Simulation summary

- Ba<sub>2</sub>Sc<sub>2</sub>O<sub>5</sub> [Ima2, no. 46]: diffusion Monte Carlo on cohesion (with LDA's fixed nodes, against r2SCAN) correction by diffusion Monte Carlo to the cohesive energy -0.22 eV per atom
- Pb<sub>3</sub>Ti<sub>2</sub>O<sub>7</sub> [I4/mmm, no. 139]: an optimally tuned hybrid with spin-orbit coupling calculated band gap 2.48 eV
- ZrZn<sub>2</sub>Sn [P4/mmm, no. 123]: r2SCAN meta-GGA energy of formation -0.35 eV/atom
- Ag<sub>3</sub>SbTe<sub>3</sub> [Pnma, no. 62], light: sun, lifetime: 1, gap: HSE06, bands: semilocal: a photovoltaic cell's simulation (drift-diffusion, with HSE06's gap and AMSET on r2SCAN's bands) cell efficiency in sunlight 11.22 %, open-circuit voltage in sunlight 0.56 V, short-circuit current per watt in sunlight 277 mA/W, fill factor in sunlight 72 %
- NiGaSn [F-43m, no. 216], (331) facet, no spin: r2SCAN meta-GGA surface energy 1.07 J/m2
- Na3SbTe3 [P213], (111) surface: r2SCAN meta-GGA surface energy 0.26 J/m2
- Ti6Ge5 [Ibam], (001) surface: r2SCAN meta-GGA work function 3.55 eV
- Ba4AsBr5 [Immm]: r2SCAN+rVV10 energy of formation -2.24 eV/atom
- HP-Bi2O3 [P31c]: a photovoltaic cell's simulation (drift-diffusion, with HSE06's gap and AMSET on r2SCAN's bands) cell efficiency under the laser at 450 nm 43.2 %, fill factor under the laser at 450 nm 76 %, short-circuit current per watt under the laser at 450 nm 272 mA/W, open-circuit voltage under the laser at 450 nm 2.08 V
- sodium tungstate [Fd-3m, no. 227]: derived from the RPA on the volume (on PBEsol's orbitals) density by the RPA 5.19 g/cm³
- ScNi<sub>2</sub> [Fd-3m, no. 227], (211) facet, no spin: r2SCAN meta-GGA work function 3.92 eV
- NiO [Fm-3m], (100) surface: r2SCAN+U surface energy 1.14 J/m2